Formula	Case	Theory	Remark	Result
baddeleyite-type HfO2	S(O), on O bonded to 3 Hf at 2.08 Å on average, magnetization 0 μB per cell at charge +6 and 1 μB per cell at charge +5, not the lowest-energy form at charge +5	HSE	it has rearranged away from the named sites; the same atoms are lower as another defect; one charge is never the lowest (negative U); an unsure charge correction; the host also self-traps holes; such energies were too low in their lab check	E_em for hole capture at q = +5 (vertical, if radiative) 0.12 eV; vertical photoionisation energy for hole release from charge state +6 4.45 eV
an O vacancy in amorphous InGaZnO4	168-atom sample no. 2	HSE06 (relaxed in HSE06) + transition-state theory with r²SCAN prefactors	a learned potential made the glass; not checked against measurements	activation energy of the defect diffusion coefficient, charge +2, 100–400 °C 1.19 eV; log10 D_0 (cm²/s), q = +2, 100–400 °C -1.9